Calculated properties

When AgF2H (P63/mmc) is calculated with r2SCAN, the CBM effective mass is 0.57 m_0.
We ran HSE06+D3(BJ) on 2H-SnS2 (P-3m1) (-4.5% biaxial strain in the (0001) plane) and found that its calculated electronic band gap is 2.18 eV. Measurements on unstrained SnS2 (P-3m1) find a band gap of 2.17 eV.
We ran r2SCAN on Pb2Fe2OS2F2 (I4/mmm) (at 6 GPa) and found that its density of states within about 0.2 eV of the Fermi energy is 0.225 states/eV per atom.
When TaGa2 (P4/mmm) is calculated with TPSS, the V/N is 20.4 A^3/atom.